Computed values

## CaYCu2Sn2 (P-3m1, trigonal)
rev-vdW-DF2 results
near-Fermi-level density of states (DOS, window half-width ≈ 0.2 eV): 0.475 states/eV per atom

## ZrIr6Al (P4/mmm, tetragonal), +2% uniaxial strain parallel to [001]
PBEsol results
near-Fermi-level density of states (DOS, window half-width ≈ 0.2 eV): 0.869 states/eV per atom
strain energy: 3.912 meV per atom
applied uniaxial stress (σ > 0 for tension): 4.081 GPa

## MgAuP (P63/mmc), at 12 GPa
HSE06 results
near-Fermi-level density of states (DOS, window half-width ≈ 0.2 eV): 0.059 states/eV per atom

## WPtS3Se (Pm, monoclinic)
vdW-DF-cx results
near-Fermi-level density of states (DOS, window half-width ≈ 0.2 eV): 0.398 states/eV per atom

## indium(I) selenide (In2Se) (Fmm2, orthorhombic), at 3 GPa
PBEsol results
near-Fermi-level density of states (DOS, window half-width ≈ 0.2 eV): 0.303 states/eV per atom
average electron speed at the Fermi level: 9.023 10⁵ m/s

## Ag2AuSb4 (C2/m, monoclinic), under biaxial strain of -1% in the (001) plane
HISS results
near-Fermi-level density of states (DOS, window half-width ≈ 0.2 eV): 0.439 states/eV per atom

## CaAuHg3 (I4mm, tetragonal), in the unit cell of CaAuZn3
LDA results
near-Fermi-level density of states (DOS, window half-width ≈ 0.2 eV): 0.385 states/eV per atom

## MnRu3 (Pmmn, orthorhombic), under biaxial strain of +1.2% in the (001) plane
r²SCAN results
near-Fermi-level density of states (DOS, window half-width ≈ 0.2 eV): 0.912 states/eV per atom
strain energy: 7.271 meV per atom
half-trace of the in-plane stress tensor (compression negative): 7.469 GPa

## NbNi (P4/mmm, tetragonal)
PBEsol results
near-Fermi-level density of states (DOS, window half-width ≈ 0.2 eV): 0.918 states/eV per atom
average electron speed at the Fermi level: 4.376 10⁵ m/s

## IrRhSi2 (P21/m, monoclinic), under biaxial strain of +1% in the (010) plane
HSE06 results
remark: doubtful: the average over energy may be far from the value at the Fermi level itself, and can even change the other way
near-Fermi-level density of states (DOS, window half-width ≈ 0.2 eV): 0.098 states/eV per atom

## ZrPtAl (P-62m, hexagonal), uniaxially strained by -3% along [1-100], zero transverse strain
r²SCAN results
remark: doubtful: the average over energy may be far from the value at the Fermi level itself, and can even change the other way
near-Fermi-level density of states (DOS, window half-width ≈ 0.2 eV): 0.607 states/eV per atom

## CsHfI3 (P63/mmc, hexagonal)
HSE06 results
near-Fermi-level density of states (DOS, window half-width ≈ 0.2 eV): 0.445 states/eV per atom

## Rh3Sn4 (R-3m)
HSEsol results
near-Fermi-level density of states (DOS, window half-width ≈ 0.2 eV): 0.606 states/eV per atom

## La2Mo2C3 (C2/m)
r²SCAN results
remark: doubtful: the average over energy may be far from the value at the Fermi level itself, and can even change the other way
near-Fermi-level density of states (DOS, window half-width ≈ 0.2 eV): 0.387 states/eV per atom

## TiRh4Al5 (P4/mmm), -2.25% biaxial strain in the (001) plane, other dimensions held
SCAN results
near-Fermi-level density of states (DOS, window half-width ≈ 0.2 eV): 0.299 states/eV per atom

## CoNb2Si2 (C2/m, monoclinic)
TM results
near-Fermi-level density of states (DOS, window half-width ≈ 0.2 eV): 0.530 states/eV per atom

## 1T-vanadium disulfide (P-3m1, trigonal)
LDA results
near-Fermi-level density of states (DOS, window half-width ≈ 0.2 eV): 0.735 states/eV per atom
average electron speed at the Fermi level: 3.116 10⁵ m/s

## CaCuZn2Se4 (I-42m), +2.4% uniaxial strain along [110]
PBEsol results
remark: doubtful: the average over energy may be far from the value at the Fermi level itself, and can even change the other way
near-Fermi-level density of states (DOS, window half-width ≈ 0.2 eV): 0.934 states/eV per atom

## Cu3AsS2Se2 (Fmm2), +1.6% biaxial strain in the (100) plane
HSE06 results
near-Fermi-level density of states (DOS, window half-width ≈ 0.2 eV): 0.021 states/eV per atom

## Ti3FeTe6 (R-3, rhombohedral)
r2SCAN+rVV10 results
near-Fermi-level density of states (DOS, window half-width ≈ 0.2 eV): 0.643 states/eV per atom

## TiTe2 (P63mc), on the lattice of ZrTe2
LDA results
remark: doubtful: the average over energy may be far from the value at the Fermi level itself, and can even change the other way
near-Fermi-level density of states (DOS, window half-width ≈ 0.2 eV): 0.650 states/eV per atom

## NiRuCu3 (Imm2, orthorhombic), +2.25% shear, axes [010] and [100]
r2SCAN+rVV10 results
near-Fermi-level density of states (DOS, window half-width ≈ 0.2 eV): 0.880 states/eV per atom

## LaSm3N4 (Pm-3m, cubic)
PBEsol results
remark: doubtful: the average over energy may be far from the value at the Fermi level itself, and can even change the other way
near-Fermi-level density of states (DOS, window half-width ≈ 0.2 eV): 2.489 states/eV per atom

## simple cubic antimony
WC results
near-Fermi-level density of states (DOS, window half-width ≈ 0.2 eV): 0.499 states/eV per atom
average electron speed at the Fermi level: 15.79 10⁵ m/s